DFT results

Calculations on HfZr3Sb2P2 (space group P3m1) with PET-OMAD-S (machine-learned potential) yield a lowest optical phonon at the zone centre (negative if imaginary) of 87.32 cm⁻¹. Calculations on B4 C2 Co1 Ir3 La2 (space group P42/nnm) with MACE-MPA-0 (machine-learned potential) yield a volume of 12.8 Å³/atom. With MACE-MPA-0 (machine-learned potential), we obtain for IrMn (space group P4/mmm) a shear modulus (Hill average) of 115.2 GPa, a Young's modulus (Hill average) of 281.4 GPa, a Poisson's ratio (Hill average) of 0.222, a longitudinal speed of sound in a polycrystal of 4.629 km/s, a transverse speed of sound in a polycrystal of 2.768 km/s and an elastic Debye temperature of 381.6 K. Calculations on Ga5 Ru1 U1 (space group P4/mmm) with DFT (r2SCAN) (remark: not the ground state; doubtful) yield a volume of 18.1 Å³/atom.